Relaxed structures from a DFT study of these cases, among others:
- the reaction HF(g) → HF(surface, split or whole) on GaN(0001), with three F for every four top Ga atoms, after adsorbing 1.0 HF per nm²
- the removal of one surface atom as GaF3(g) on GaN(0001), with three F for every four top Ga atoms, after adsorbing 1.0 HF per nm²
- the reaction HF(g) → HF(surface, split or whole) on GaN(0001), with three F for every four top Ga atoms, after adsorbing 1.9 HF per nm²
- the removal of one surface atom as GaF3(g) on GaN(0001), with three F for every four top Ga atoms, after adsorbing 1.9 HF per nm²
- the reaction HF(g) → HF(surface, split or whole) on GaN(0001), with three F for every four top Ga atoms, after adsorbing 3.8 HF per nm²
- the removal of one surface atom as GaF3(g) on GaN(0001), with three F for every four top Ga atoms, after adsorbing 3.8 HF per nm²
- the removal of one surface atom as NH3(g) on GaN(0001), with three F for every four top Ga atoms, after adsorbing 3.8 HF per nm²
- the reaction HF(g) → HF(surface, split or whole) on GaN(0001), with three F for every four top Ga atoms, after adsorbing 5.7 HF per nm²

They can include metastable forms and reference structures, such as a clean host or a free molecule. Learned potentials proposed many of the starting structures, and made any amorphous part.

The surface at one coverage (F17Ga48H17N48), relaxed in r2SCAN+rVV10 with the first 57 atoms held:
130
Lattice="11.0056 0 0 -5.5028 9.5311 0 0 0 31" pbc="T T F"
H 1.827 0.012 2
H -0.903 1.589 2
H 1.827 3.165 2
H 7.33 3.189 2
H 4.599 4.766 2
H 7.33 6.342 2
H 1.827 6.366 2
H -0.903 7.943 2
H 1.827 9.519 2
N 7.339 0.003 3.02
N 4.586 1.589 2.953
N 10.085 1.589 3.02
N 1.836 3.18 3.02
N 7.339 3.174 3.02
N -0.917 4.766 2.953
N 4.582 4.766 3.02
N -3.667 6.357 3.02
N 1.836 6.351 3.02
N -0.921 7.943 3.02
N 4.586 7.943 2.953
N -3.667 9.528 3.02
Ga 3.708 0.068 3.603
Ga 0.917 1.589 3.64
Ga 6.341 1.589 3.603
Ga 3.708 3.109 3.603
Ga -1.795 3.245 3.603
Ga 0.839 4.766 3.603
Ga 6.42 4.766 3.64
Ga -1.795 6.286 3.603
Ga 3.708 6.422 3.603
Ga 0.917 7.943 3.64
Ga 6.341 7.943 3.603
Ga 3.708 9.463 3.603
N 3.668 0 5.559
N 9.171 0 5.559
N 0.917 1.589 5.559
N 6.42 1.589 5.559
N -1.834 3.177 5.559
N 3.668 3.177 5.559
N 0.917 4.766 5.559
N 6.42 4.766 5.559
N -1.834 6.354 5.559
N 3.668 6.354 5.559
N -4.586 7.943 5.559
N 0.917 7.943 5.559
Ga 1.834 0 6.197
Ga 7.337 0 6.197
Ga -0.917 1.589 6.197
Ga 4.586 1.589 6.197
Ga 1.834 3.177 6.197
Ga 7.337 3.177 6.197
Ga -0.917 4.766 6.197
Ga 4.586 4.766 6.197
Ga -3.669 6.354 6.197
Ga 1.834 6.354 6.197
Ga -0.917 7.943 6.197
Ga 4.586 7.943 6.197
N 1.817 0.004 8.141
N -0.909 1.597 8.135
N 1.829 3.163 8.137
N 7.315 3.171 8.149
N -0.908 4.782 8.137
N 4.584 4.76 8.131
N -3.658 6.346 8.149
N 1.846 6.355 8.126
N 4.595 7.955 8.133
N 1.83 9.521 8.13
N 4.58 1.586 8.165
N -0.905 7.951 8.152
Ga -1.83 3.199 8.72
Ga -1.853 9.522 8.683
Ga 9.167 0.005 8.769
Ga 0.916 1.59 8.823
Ga 6.415 1.557 8.777
Ga 3.656 3.186 8.783
Ga 0.929 4.772 8.776
Ga 6.401 4.779 8.8
Ga 3.682 6.364 8.795
Ga 0.934 7.926 8.82
Ga 6.422 7.933 8.801
Ga -1.814 6.363 8.858
F 3.418 0.1 10.566
N 9.162 0.051 10.698
N 6.504 1.515 10.748
N 9.096 3.138 10.658
N 3.601 3.246 10.712
N 1.029 4.778 10.695
N 3.762 6.375 10.695
N 0.995 7.891 10.724
N 6.42 7.914 10.736
N 0.884 1.593 10.782
N 6.393 4.779 10.765
N -1.831 6.355 10.751
H -1.548 4.034 11.001
H 0.082 4.923 11.043
H 5.571 1.436 11.149
H 4.046 2.407 11.07
Ga 7.268 3.191 11.25
Ga 10.057 1.609 11.319
Ga -3.61 6.357 11.302
Ga 4.532 7.985 11.407
Ga 1.897 9.398 11.442
Ga 1.813 3.215 11.469
Ga 4.536 4.798 11.511
Ga 2.002 6.332 11.568
Ga -0.608 7.409 11.645
Ga -3.976 9.501 11.579
F 2.87 4.978 12.697
F 2.863 7.88 12.662
F 0.46 6.346 12.816
F -0.749 8.785 12.801
F 5.358 9.019 12.793
F 5.152 3.213 12.915
F 7.773 3.466 13.077
F 7.311 0.69 13.233
F 9.707 1.861 13.15
F 1.606 2.75 13.185
F 5.285 5.635 13.155
F -3.293 6.66 13.179
N 2.357 0.176 13.322
H -2.146 9.461 13.326
H 2.204 1.157 13.599
H -3.641 9.108 13.976
H 7.373 5.955 14.088
Ga 8.127 1.992 14.261
Ga 5.568 4.203 14.434
F 7.071 5.289 14.898
F 6.551 2.684 15.057
F 4.342 4.356 15.628
F 8.973 1.656 15.717
